Computed values

We ran GW (G0W0 from PBEsol) on Sc2InAlN4 (I-4m2) (+1.6% biaxial strain in the (100) plane, other dimensions held) and found that its calculated minimum direct band gap is 2.818 eV.